Simulation summary

Formula & Symmetry & Functional & Mean Bader basin volume V$_{Bader}$ of Pd [Å^3] & Mean Bader basin volume V$_{Bader}$ of Au [Å^3] & Mean Bader basin volume V$_{Bader}$ of Ga [Å^3] \\
\hline
PdAuGa3 & Immm & r²SCAN & 18.5 & 22.3 & 14.7 \\